Simulation summary

* KMnOsO6 (P312): r²SCAN electric field gradient Vzz at Os -29.0 ×10²¹ V/m², quadrupole asymmetry parameter for osmium 0.26, magnitude of e²qQ/h at the Os site 603 MHz, highest Os NQR frequency 305 MHz
* Sc2Pt2Si (C2/c): r²SCAN electric field gradient Vzz at Pt 33.0 ×10²¹ V/m², quadrupole asymmetry parameter for platinum 0.39